First-principles data

vacancy-compensated In-doped Pca2₁ HfO2, In on 12.5% of cation sites and vacancies on 3.12% of O sites, fully relaxed Hf28In4O62 supercell, one special quasi-random structure | HSE06 (remark: not checked against measurements) | calculated band gap (counting any defect levels): 5.00 eV
GaN in the NaCl (B1) structure containing 4.17% indium on the metal sites, fully relaxed Ga46In2N48 supercell, one special quasi-random structure | HSE06 on r²SCAN+rVV10 geometries (remark: this method missed its lab check) | calculated band gap (counting any defect levels): 1.92 eV